Calculated properties

Compound, System, Functional, Remark, "Forward-switching intrinsic E_c, from the steepest gradient of the energy–polarization path [MV/cm]", Backward intrinsic coercive field (maximum-slope estimate from the switching path) [MV/cm]
"polar orthorhombic (Pca21) ZrO2 with Y on 6.25% of the cation sites, Ge on 3.12% of the cation sites and compensating vacancies on 1.56% of the O sites", "stress-free, one quasi-random Zr29Y2GeO63 cell, uniform polarization reversal through the tetragonal structure", r2SCAN+rVV10, this method missed its lab check; real films switch at far lower fields, 9.1, 6.3
"polar orthorhombic (Pca21) HfO2 with Al on 6.25% of the cation sites, Sc on 6.25% of the cation sites and compensating vacancies on 3.12% of the O sites", "stress-free, one quasi-random Hf28Al2Sc2O62 cell, uniform polarization reversal with the polar and spacer layers swapping roles", r2SCAN meta-GGA, the same calculation in r2SCAN+rVV10 missed its lab check; real films switch at far lower fields, 12.9, 5.4